First-principles data

Compound, Symmetry, System, Functional, Remark, Result, experiment
InGaAl2AsP2Sb, Pm, shear strain of +1.5% between the [001] and [010] directions, DFT-PBEsol, doubtful: the gap is so narrow that the bands may be inverted, m_h* (harmonic average over directions) 0.159 m_0, -
lead cadmium telluride (PbCd3Te4), R3m, -, DFT-r2SCAN, -, electron effective mass m* 0.19 m_0, -
barium boride (BaB6), Pm-3m, -, DFT-r2SCAN, -, softest optical mode frequency at q = 0 (negative if unstable) 191.0 cm^-1, -
ordered Cd0.5Zn0.5S, P-4m2, biaxially strained by +1% in the (110) plane, DFT-PBE, doubtful, "orientationally averaged electronic relative permittivity ε_r,∞ 6.190; direction-averaged n(0) 2.488", -
InGaSe2, -, sheet, HSE03, -, calculated bandgap 2.58 eV, -
lanthanum hexaboride (LaB6), Pm-3m, lattice fixed to that of YB6, PET-MAD-S 1.6 (machine-learned potential), -, compression modulus 160 GPa, "unstrained LaB6 (Pm-3m): bulk modulus = 163.2 GPa (single crystal, 300 K, derived from measured elastic constants, sound velocity)"
bismuth trisulfide (Bi2S3), -, "isolated sheet, uniaxial ε = +1.5% along the shortest lattice translation", DFT-PBE, -, electron effective mass m* 0.15 m_0, -
zirconium platinum sulfide (ZrPtS4), P2/m, +3% uniaxial strain parallel to [001], PBE0@PBE, -, calculated lowest direct bandgap 2.219 eV, -
YCrO4, I41/a, -, DFT-PBE, -, net magnetic moment μ 0.17 μ_B/atom, -
hafnium platinum telluride (HfPt3Te8), C2/m, -, PBE+D3(BJ), -, formation enthalpy -0.39 eV atom⁻¹, -
high quartz (silicon dioxide), -, biaxially strained by +2.4% in the (10-10) plane, WC, doubtful, m_h* (harmonic average over directions) 2.485 m_0, -
intermetallic AuScHg2, Fm-3m, -, DFT-PBEsol, -, average volume per atom 18.5 Å³ per atom, -
GeSi3C3Sn, P3m1, -, GFN1-xTB (tight binding), -, C33 251.5 GPa; C44 21.37 GPa; Poisson's ratio (Hill) 0.353; longitudinal wave velocity of the polycrystalline aggregate 6.661 km/s; polycrystalline shear wave velocity 3.178 km/s; Θ_D (elastic) 438.2 K, -
In4Al2P3As3, P3m1, -, DFT-PBE, -, compression modulus 60 GPa, -
CdMg2ZnS3Se, Cm, biaxially strained by +2.4% in the (001) plane, PBE0@PBE, -, calculated bandgap 3.59 eV, -
Ga2PAs, P3m1, -, DFT-r2SCAN, -, average volume per atom 21.5 Å³ per atom, -